DFT results

compound & case & method & remark & result \\
\hline
(0001) face of beta-Si$_3$N$_4$ bearing 6.0 NH$_2$ and 6.0 NH species per square nanometre & Cl atom (bonded to Si; one of 2 alike) of intact adsorbed SiCl4, surface concentration Γ = 0.67 nm⁻² & HSE06 ΔSCF on r²SCAN+rVV10 geometries & not checked against measurements & core-level Cl 2p3/2 binding-energy shift (relative to Cl bonded to Si in gaseous SiCl4) -3.13 eV \\
amorphous SiO2 with 4.1 OH per nm² & Cl atom (bonded to B; accepting an H bond from O; one of 3 alike) of intact adsorbed BCl3, coverage 0.69 per nm² & HSE06 ΔSCF on r²SCAN+rVV10 geometries & not checked against measurements; one small patch, and a learned potential made the glass; the surface is metastable, as it has a lower form & core-level Cl 2p3/2 binding-energy shift (relative to Cl bonded to B in gaseous BCl3) -1.76 eV \\
pristine molybdenum (110) substrate & Cl atom (bonded to Hf, and to Mo of the surface; one of 3 alike) of intact adsorbed HfCl4, surface concentration Γ = 0.89 nm⁻² & r²SCAN ΔSCF on r²SCAN+rVV10 geometries & not checked against measurements & core-level Cl 2p3/2 binding-energy shift (relative to Cl bonded to Hf in gaseous HfCl4, after adding the adsorbate-free surface's work function) -2.42 eV; initial-state part of the Cl 2p3/2 shift (relative to Cl bonded to Hf in gaseous HfCl4, after adding the adsorbate-free surface's work function) 0.14 eV; final-state (screening) part of the Cl 2p3/2 shift (relative to Cl bonded to Hf in gaseous HfCl4, after adding the adsorbate-free surface's work function) -2.56 eV \\
pristine copper (111) substrate & Cl atom (bonded to 3 Cu of the surface; one of 3 alike) of reacted PCl3 (split into P (on Cu) and 3 × Cl (on Cu)), surface concentration Γ = 1.14 nm⁻² & RPBE ΔSCF on r²SCAN+rVV10 geometries & not checked against measurements; other products may be lower & core-level Cl 2p3/2 binding-energy shift (relative to Cl bonded to P in gaseous PCl3, after adding the adsorbate-free surface's work function) -3.37 eV \\
clean a-InGaZnO$_4$ slab & Cl atom (bonded to Si, and to Zn of the surface) of intact adsorbed SiCl4, surface concentration Γ = 0.86 nm⁻² & HSE06 ΔSCF on r²SCAN+rVV10 geometries & not checked against measurements; one small patch, and a learned potential made the glass; at best metastable, as a reacted form is lower & core-level Cl 2p3/2 binding-energy shift (relative to Cl bonded to Si in gaseous SiCl4) -1.08 eV \\
Ir(111), with a quarter layer of O in fcc hollows (2×2) & Cl atom (bonded to Si; one of 2 alike) of intact adsorbed SiH2Cl2, coverage 0.98 per nm² & RPBE ΔSCF on r²SCAN+rVV10 geometries & not checked against measurements; at best metastable, as a reacted form is lower & core-level Cl 2p3/2 binding-energy shift (relative to Cl bonded to Si in gaseous SiH2Cl2, after adding the adsorbate-free surface's work function) -1.17 eV \\
pristine ruthenium (0001) substrate & Cl atom (bonded to 3 Ru of the surface) of reacted SiMeCl3 (split into CH3Cl2Si (on Ru) and Cl (on Ru)), surface concentration Γ = 0.99 nm⁻² & RPBE ΔSCF on r²SCAN+rVV10 geometries & not checked against measurements; other products may be lower & core-level Cl 2p3/2 binding-energy shift (relative to Cl bonded to Si in gaseous SiMeCl3, after adding the adsorbate-free surface's work function) -2.38 eV \\
bare Si(100), with buckled dimers (p(2×2)) & Cl atom (bonded to Hf; one of 2 alike) of intact adsorbed HfCl4, coverage 0.85 per nm² & r²SCAN ΔSCF on r²SCAN+rVV10 geometries & not checked against measurements; at best metastable, as a reacted form is lower; less sure, as electrons probably drifted into a level that the hole pulls down & core-level Cl 2p3/2 binding-energy shift (relative to Cl bonded to Hf in gaseous HfCl4) -2.33 eV; final-state (screening) part of the Cl 2p3/2 shift (relative to Cl bonded to Hf in gaseous HfCl4) -1.89 eV \\
amorphous HfO$_2$ bearing 6.7 OH groups per square nanometer & Cl atom (bonded to Mo) of intact adsorbed MoO2Cl2, surface concentration Γ = 0.84 nm⁻² & HSE06 ΔSCF on r²SCAN+rVV10 geometries & not checked against measurements; one small patch, and a learned potential made the glass & core-level Cl 2p3/2 binding-energy shift (relative to Cl bonded to Mo in gaseous MoO2Cl2) -2.89 eV \\
pristine cobalt (0001) substrate & Cl atom (in C3H7ClSi; bonded to Si, and to Co of the surface) of reacted Si(nPr)Cl3 (split into C3H7ClSi (on Co) and 2 × Cl (on Co)), surface concentration Γ = 1.19 nm⁻² & PBEsol ΔSCF on r²SCAN+rVV10 geometries & not checked against measurements; other products may be lower & core-level Cl 2p3/2 binding-energy shift (relative to Cl bonded to Si in gaseous Si(nPr)Cl3, after adding the adsorbate-free surface's work function) -2.24 eV \\
amorphous Al$_2$O$_3$ bearing 7.2 OH groups per square nanometer & Cl atom (no bond to the surface; accepting 3 H bonds from O) of reacted SiMeCl3 (split into CH3Cl2Si (on O) and Cl (with no bond to the surface)), surface concentration Γ = 0.90 nm⁻² & r²SCAN ΔSCF on r²SCAN+rVV10 geometries & not checked against measurements; one small patch, and a learned potential made the glass; the surface is metastable, as it has a lower form; other products may be lower & core-level Cl 2p3/2 binding-energy shift (relative to Cl bonded to Si in gaseous SiMeCl3) -3.17 eV; initial-state part of the Cl 2p3/2 shift (relative to Cl bonded to Si in gaseous SiMeCl3) -2.01 eV; final-state (screening) part of the Cl 2p3/2 shift (relative to Cl bonded to Si in gaseous SiMeCl3) -1.16 eV \\
clean RuAl(110) surface & Cl atom (in Cl3MoO; bonded to Mo) of reacted MoOCl4 (split into Cl3MoO (on Al and Ru) and Cl (on Al and Ru)), surface concentration Γ = 1.00 nm⁻² & RPBE ΔSCF on r²SCAN+rVV10 geometries & not checked against measurements; other products may be lower & core-level Cl 2p3/2 binding-energy shift (relative to Cl bonded to Mo in gaseous MoOCl4, after adding the adsorbate-free surface's work function) -3.07 eV \\
pristine tungsten (110) substrate & Cl atom (bonded to 3 W of the surface; one of 2 alike) of reacted SiH2Cl2 (split into SiH2 (on W) and 2 × Cl (on W)), surface concentration Γ = 0.88 nm⁻² & PBEsol ΔSCF on r²SCAN+rVV10 geometries & not checked against measurements; other products may be lower & core-level Cl 2p3/2 binding-energy shift (relative to Cl bonded to Si in gaseous SiH2Cl2, after adding the adsorbate-free surface's work function) -1.80 eV \\
bare CoSi$_2$(111) slab whose topmost trilayer is Si–Co–Si & Cl atom (in CH3Cl2Si; bonded to Si) of reacted SiMeCl3 (split into CH3Cl2Si (on Co and Si) and Cl (on Co and Si)), surface concentration Γ = 0.91 nm⁻² & r²SCAN ΔSCF on r²SCAN+rVV10 geometries & not checked against measurements; other products may be lower & core-level Cl 2p3/2 binding-energy shift (relative to Cl bonded to Si in gaseous SiMeCl3, after adding the adsorbate-free surface's work function) -2.21 eV; initial-state part of the Cl 2p3/2 shift (relative to Cl bonded to Si in gaseous SiMeCl3, after adding the adsorbate-free surface's work function) 0.14 eV; final-state (screening) part of the Cl 2p3/2 shift (relative to Cl bonded to Si in gaseous SiMeCl3, after adding the adsorbate-free surface's work function) -2.35 eV \\
(111) surface of TiN with a full oxygen overlayer where the next nitrogen layer would lie and hydrogen on every third oxygen atom & Cl atom (bonded to Mo, and to Ti of the surface; Cl-Mo 2.37 Å, Cl-surface Ti 2.55 Å) of intact adsorbed MoOCl4, surface concentration Γ = 1.08 nm⁻² & PBEsol ΔSCF on r²SCAN+rVV10 geometries & not checked against measurements; an idealized termination; a bond of the surface opens & core-level Cl 2p3/2 binding-energy shift (relative to Cl bonded to Mo in gaseous MoOCl4, after adding the adsorbate-free surface's work function) -3.26 eV \\